Calculated properties

At the r2SCAN molecular dynamics level, the recoil ejection of MoH from the surface of initially clean Mo(110) with 4.8 H atoms added per nm² (MoH kicked as a unit along the outward surface normal, shared ligands included, 10 Mo-Mo, 1 Mo-H and 2 H-Mo surface bonds, Mo 1.10 Å below the topmost atom, 0.84 nm² supercell, T = 0 K, one 7.958 eV recoil trajectory, fragment taken as the kicked atoms with whatever ligands clung to them, less any lost) shows a force pulling the departing fragment back at t = 13.99 fs of 3.06 eV/Å, a force pulling the departing fragment back at t = 27.19 fs of 2.11 eV/Å, a force pulling the departing fragment back at t = 44.79 fs of 2.70 eV/Å, a force pulling the departing fragment back at t = 62.39 fs of 2.37 eV/Å, a force pulling the departing fragment back at t = 84.39 fs of 1.90 eV/Å and a force pulling the departing fragment back at t = 110.79 fs of 1.33 eV/Å. At the r2SCAN molecular dynamics level, the recoil ejection of AlH from the surface of initially clean Al(111) with 10.9 H atoms added per nm² (kick along the outward normal to the group AlH as a whole, which has 3 Al-Al and 3 Al-H bonds to the surface and whose Al lies 1.58 Å below the highest atom, 0.83 nm² cell at 0 K, one trajectory after a recoil of 4.123 eV, the departing fragment being the kicked atoms with any ligands that hung on them, less any that have broken away) (remark: the fragment may still share charge with the slab where its flight was stopped) shows a force pulling the departing fragment back at t = 9.92 fs of 2.03 eV/Å, a force pulling the departing fragment back at t = 21.53 fs of 2.92 eV/Å, a force pulling the departing fragment back at t = 36.63 fs of -0.21 eV/Å, a force pulling the departing fragment back at t = 52.77 fs of -0.03 eV/Å, a force pulling the departing fragment back at t = 69.83 fs of 1.98 eV/Å and a force pulling the departing fragment back at t = 94.53 fs of 0.31 eV/Å. At the r2SCAN molecular dynamics level, the recoil ejection of Al(NH3) from the surface of NH₂/NH₃ (3:1) on AlN(0001), one ligand per top Al atom (outward normal recoil of the entire Al(NH₃) group, E = 23.66 eV (3 Al-N bonds to the substrate, Al depth 2.54 Å from the topmost atom), 1.00 nm² lateral cell, 0 K, 1 trajectory, ejected fragment = kicked atoms + ligands carried along − any that split off) shows a force pulling the departing fragment back at t = 5.31 fs of 5.44 eV/Å, a force pulling the departing fragment back at t = 10.67 fs of 6.89 eV/Å, a force pulling the departing fragment back at t = 15.98 fs of 6.21 eV/Å, a force pulling the departing fragment back at t = 22.75 fs of 4.96 eV/Å, a force pulling the departing fragment back at t = 30.12 fs of 2.13 eV/Å and a force pulling the departing fragment back at t = 37.37 fs of 1.77 eV/Å.